rutile GeO2 [P42/mnm], Ga on Ge's site next to N on O's site, charge +4, C1 symmetry, further mode above the host's phonon bands: the 2nd highest of 3, largest on an O with 1 Ga and 2 Ge as neighbours by r2SCAN -> harmonic vibrational frequency 898 1/cm
amorphous In-Ga-Zn-O (In:Ga:Zn = 2:1:3), O atom (bonded to 3 In and 1 Zn; 2.86 Å from the defect) at an O vacancy holding two H (charge 0; as two H on metals; the missing O was bonded to 2 In and 2 Zn; nearest metals In at 2.2 Å, In at 2.2 Å, Zn at 2.4 Å, Zn at 3.1 Å and Zn at 3.1 Å) by r2SCAN (remark: such values missed their lab check; a learned potential made the glass) -> ¹⁷O quadrupolar coupling constant C_Q 1.80 MHz, asymmetry parameter of the nuclear quadrupole interaction 0.79
NbSi2 [No. 180], Ag solute, chemical-potential range limited by precipitation of the pure elements or by vacancies forming spontaneously, without other compounds as competing phases by r2SCAN (remark: this method missed its lab check; this route is in doubt) -> Q (V_Nb mechanism, equilibrium, Nb-rich, from the most stable site) 11.17 eV, equilibrium activation energy for diffusion by the Nb vacancy mechanism, relative to its most stable site (Si-rich limit) 7.16 eV
perovskite-phase SrZrO3 with 1 scandium and 1 tantalum co-substituted for zirconium in every 8 formula units, minimum-energy arrangement found, unstressed, SG P-1, axes of the pseudocubic cell labeled a ≤ b ≤ c, single domain, T = 0 K, fixed strain by r2SCAN+rVV10 with PBEsol's Born charges and ε∞ (remark: not checked against measurements) -> ΔD/(ε0 ΔE) along c between E = ±1 MV/cm 35.6, induced polarisation along the c axis at 1 MV/cm 3.06 μC/cm2, ESD at 1 MV/cm along c 1.52 J/cm³